PdAgO2 (Pmmm) (-2% biaxial strain in the (001) plane) was studied in r2SCAN meta-GGA, where its longest Pd bond length in the first coordination shell equals 2.001 Å and its perpendicular strain ε_⊥ along the (001) normal equals 2.050 %.
Sr3PdAs4 (Immm) was studied in r2SCAN meta-GGA, where its longest Pd bond length in the first coordination shell equals 2.507 Å.
Within r2SCAN meta-GGA, HfNb5Pd2 (Immm) (-2% biaxial strain in the (100) plane) is found to have a longest Pd bond length in the first coordination shell of 3.031 Å and a perpendicular strain ε_⊥ along the (100) normal of 3.338 %.
Within r2SCAN meta-GGA, CsKPdCl4 (Pmmm) (-3% biaxial strain in the (001) plane) is found to have a longest Pd bond length in the first coordination shell of 2.317 Å and a perpendicular strain ε_⊥ along the (001) normal of 1.913 %.
Within r2SCAN meta-GGA, V5Pd (Cmmm) is found to have a longest Pd bond length in the first coordination shell of 3.000 Å.
Within r2SCAN meta-GGA, V2Pd8NiRu (C2/m) (+2.4% uniaxial strain along [010]) is found to have a longest Pd bond length in the first coordination shell of 2.842 Å and a mean transverse strain ε_trans of -0.811 %.
Within GGA-PBEsol, VPd (Pmma) is found to have a longest Pd bond length in the first coordination shell of 2.750 Å.
KRb3Pd2H4 (Amm2) was studied in HSE06 hybrid DFT, where its longest Pd bond length in the first coordination shell equals 1.710 Å.
Within r2SCAN meta-GGA, BaPd2Sn2 (C2/m) (+0.8% uniaxial strain along [100]) is found to have a longest Pd bond length in the first coordination shell of 2.996 Å and a mean transverse strain ε_trans of -0.231 %.
orthorhombic TiPd martensite was studied in r2SCAN meta-GGA, where its longest Pd bond length in the first coordination shell equals 2.924 Å.
W2AuPd3 (Pmm2) (+2.4% uniaxial strain along [001]) was studied in r2SCAN meta-GGA, where its longest Pd bond length in the first coordination shell equals 2.960 Å and its mean transverse strain ε_trans equals -0.668 %.
Within r2SCAN meta-GGA, PdNi2AgSn2 (Cmmm) (+2.4% biaxial strain in the (100) plane) is found to have a longest Pd bond length in the first coordination shell of 2.728 Å and a perpendicular strain ε_⊥ along the (100) normal of -2.471 %.